Computed values

HISS predicts that an O vacancy with added SH near the interface of amorphous SiO2 on amorphous InGaZnO4 (0.8 Å into the amorphous InGaZnO4 from interface 1) (remark: one site in one model; the passivant doesn't stay bonded at the defect; includes a wider rearrangement of the stack; not checked against measurements) has a free-radical SH binding energy (positive for binding), total charge +1 unchanged of 4.58 eV.